wurtzite GaN with Mg on 12.5% of the cation sites and compensating vacancies on 4.17% of the N sites, stress-free, one quasi-random Ga42Mg6N46 cell | HSE06 (remark: not checked against measurements) | longitudinal sound speed along c at open circuit 7.76 km/s